First-principles data

RPBE predicts that interstitial O at the asymmetric 53° grain boundary (12 -10 -2 3)/(-4 -6 10 13) in hcp Ru (site ranked 135 of 161 from the most stable by a learned potential, 0.77 solute atoms per nm²) (remark: not checked against measurements; may depend on the cell's size) has a segregation energy from its most stable site in bulk Ru (negative if bound) of -0.10 eV.